crystal, space group, system, theory, remark, result
FePSe, Immm, -, MS0, -, net magnetic moment μ 0.42 μB/atom
MnGe2O5, P-1, -, vdW-DF2, not the ground state; doubtful: it includes the strain energy of another functional's geometry, ΔHf -1.62 eV per atom
CrFeIr2, Pmmm, +3% biaxial strain in the (001) plane, DFT-r2SCAN, doubtful, atomic volume 14.2 A^3/atom
Mg2GeS4, Fd-3m, -, DFT-PBEsol, doubtful: the gap is so narrow that the bands may be inverted, CBM effective mass 0.08 m_e
Mn2Ni4PtPd, Pmmm, +1.5% biaxial strain in the (001) plane, DFT-r2SCAN, -, atomic volume 12.7 A^3/atom
Y2MnNi4As3, P-4m2, -, DFT-HSE06, doubtful: it includes the strain energy of another functional's geometry, ΔHf -0.85 eV per atom
HgZnCu4Ge2S2Se6, Cm, "ε_biax = +3% in the (001) plane, all other strains zero", GAM, -, energy relative to the unstrained structure 12.81 meV atom⁻¹; mean biaxial stress (tension positive) 2.864 GPa
Mg2Hg2STe3, Pmmm, -, MACE-MPA-0 (machine-learned potential), -, atomic volume 26.8 A^3/atom